Computed values

At the HSE06 level, the (110) surface of Ca2Mg3Y in P4/mmm (5.4 Å film) (remark: doubtful: it includes the strain energy of another functional's geometry) shows a surface energy of 0.69 J/m². At the HISS level, the (11-20) surface of Fe2CoNi in R3m (3.7 Å film) (remark: doubtful: it includes the strain energy of another functional's geometry) shows a surface energy of 1.59 J/m². According to optB88-vdW, the (110) surface of YMn4Si2 in Cmmm (14.7 Å film) (remark: doubtful: it includes the strain energy of another functional's geometry) has a surface energy of 2.66 J/m². According to PBEsol, the (100) surface of LaZn3Si in I4mm (8.3 Å film) has a surface energy of 1.34 J/m².